At the HSE06 level, Ac8Pd9Se12 [I-42d, no. 122] shows a calculated band-gap energy of 1.26 eV.

According to HSE06, Cl4Na3Tl [Pm-3m, no. 221] has a calculated band-gap energy of 2.72 eV.

At the r2SCAN+rVV10 level, Ca2N2OSn [P-3m1, no. 164] shows a calculated band-gap energy of 2.72 eV.

According to HSE06, OSb2Sr4 [I-42d, no. 122] has a calculated band-gap energy of 1.12 eV.

At the r2SCAN level, K3C6O2N8H [C2/c] shows a calculated band-gap energy of 3.37 eV.

According to r2SCAN, CaN8 [Im-3m, no. 229] has a calculated band-gap energy of 0.00 eV.

At the r2SCAN+rVV10 level, Ca3Mg2Te5 [P6_3/mmc, no. 194] shows a calculated band-gap energy of 2.22 eV.

At the HSE06 level, AgGaS5Zn3 [P1, no. 1] shows a calculated band-gap energy of 2.86 eV.

At the HSE06 level, InKSe [Cmcm, no. 63] shows a calculated band-gap energy of 0.58 eV.

At the DD-RSH-CAM level, KC2PO4N4H6 [Fdd2, no. 43] shows a calculated band-gap energy of 9.49 eV.

At the r2SCAN level, Se2SiV2 [P-3m1, no. 164] (spin-restricted) shows a calculated band-gap energy of 0.00 eV.

At the r2SCAN level, AuCdPd2 [P4/mmm, no. 123] shows a calculated band-gap energy of 0.00 eV.

According to r2SCAN, InReTaTi [P4/nmm, no. 129] has a calculated band-gap energy of 0.00 eV.

According to HSE06, AsInSe4Zn4 [P1, no. 1] has a calculated band-gap energy of 1.80 eV.

According to r2SCAN, Ca2MoO4 [Pbca, no. 61] (spin-restricted) has a calculated band-gap energy of 0.00 eV.

At the HSE06 level, KMg3O15Sb3Sn2 [P-3, no. 147] shows a calculated band-gap energy of 4.37 eV.

According to HSE06, AgAsOTh [R-3m, no. 166] has a calculated band-gap energy of 1.36 eV.

At the HSE06 level, KSc21Te32 [P2/m, no. 10] shows a calculated band-gap energy of 0.70 eV.

According to r2SCAN+rVV10, GeO6Si2 [Pbcn, no. 60] has a calculated band-gap energy of 4.76 eV.

At the HSE06 level, ZnAlCrS4 [Imma] shows a calculated band-gap energy of 2.61 eV.

At the HSE06 level, GeMg7Mo16O56 [P1, no. 1] shows a calculated band-gap energy of 3.36 eV.

At the r2SCAN+rVV10 level, AlMgSbSe [R3m, no. 160] shows a calculated band-gap energy of 1.69 eV.

According to DD-r2SCANH with spin-orbit coupling, Sr2P7Br [P213] has a calculated band-gap energy of 3.24 eV.

According to r2SCAN, Ta6Ni16Ge7C [Fm-3m] has a calculated band-gap energy of 0.00 eV.

At the HSE06 level, AgAlAs2Li2 [I-42d, no. 122] shows a calculated band-gap energy of 1.67 eV.

According to HSE06, KNbN2 [Pbca] has a calculated band-gap energy of 3.19 eV.

According to HSE06, Hf4N5Rb [R-3m, no. 166] has a calculated band-gap energy of 0.00 eV.

At the r2SCAN+rVV10 level, Bi3C4Ti7 [Immm, no. 71] shows a calculated band-gap energy of 0.00 eV.

At the r2SCAN level, Al4V [Cm, no. 8] shows a calculated band-gap energy of 0.00 eV.

According to HSE06, quicklime [P6_3/mmc, no. 194] has a calculated band-gap energy of 4.58 eV. In experiments on CaO (NaCl type, Fm-3m), the band gap is 7.0 eV (approximate value).

According to QSGW, Cs2MgSe2 [Ibam] has a calculated band-gap energy of 5.10 eV.

At the r2SCAN level, sodium lanthanum sulfide [R-3m, no. 166] shows a calculated band-gap energy of 2.92 eV.